Computed values

PbBrI (space group R-3m, rhombohedral), under biaxial strain of +2% in the (0001) plane by PET-OMAD-S+D3(BJ) (machine-learned potential) (remark: without LO-TO splitting) -> highest zone-center phonon frequency 129 cm-1
Hf2ZrS3Se3 (space group P3m1, trigonal), lattice fixed to that of ZrPt2S3Se3 by rVV10 (remark: without LO-TO splitting) -> highest zone-center phonon frequency 330 cm-1
gallium orthovanadate (GaVO4) (space group P2/c, monoclinic) by DFT (PBEsol) (remark: without LO-TO splitting) -> highest zone-center phonon frequency 816 cm-1
PbSnGe2Si8 (space group P1, triclinic), (010) plane strained biaxially by +2.4%, remaining dimensions unchanged by r2SCAN meta-GGA (remark: without LO-TO splitting) -> highest zone-center phonon frequency 471 cm-1
ZnHf2N (space group R-3m, rhombohedral) by DFT (PBEsol) (remark: without LO-TO splitting) -> highest zone-center phonon frequency 545 cm-1
ScTaAl4 (space group F-43m) by vdW-DF-cx (remark: without LO-TO splitting) -> highest zone-center phonon frequency 531 cm-1
CaMg2P2O8 (space group P-3) by HSE06 hybrid DFT (remark: without LO-TO splitting) -> highest zone-center phonon frequency 1204 cm-1
GaPt5P (space group P4/mmm, tetragonal), -1.5% uniaxial deformation along [110] by DFT (PBEsol) (remark: without LO-TO splitting) -> highest zone-center phonon frequency 368 cm-1
Ni2CuIn4 (space group I4/mmm) by HSE06 hybrid DFT (remark: without LO-TO splitting) -> highest zone-center phonon frequency 207 cm-1
barium hafnium sulfide (BaHfS3) (space group C2/m, monoclinic) by DFT (PBEsol) (remark: without LO-TO splitting) -> highest zone-center phonon frequency 369 cm-1
GaNi4La (space group Cmmm, orthorhombic) by PET-OMat-S (machine-learned potential) (remark: without LO-TO splitting) -> highest zone-center phonon frequency 274 cm-1
CrPd4 (space group I4/m) by r2SCAN meta-GGA (remark: not the ground state; without LO-TO splitting) -> highest zone-center phonon frequency 203 cm-1
ScGaLi2O4 (space group P2/m, monoclinic) by DFT (PBEsol) (remark: without LO-TO splitting) -> highest zone-center phonon frequency 585 cm-1
TaMnIrAl (space group F-43m) by BLYP (remark: without LO-TO splitting) -> highest zone-center phonon frequency 291 cm-1
SrCaAg2Zn2Si4 (space group C222) by r2SCAN meta-GGA (remark: without LO-TO splitting) -> highest zone-center phonon frequency 429 cm-1
RhAlMo2 (space group I4/mmm, tetragonal) by HSE06 hybrid DFT (remark: without LO-TO splitting) -> highest zone-center phonon frequency 336 cm-1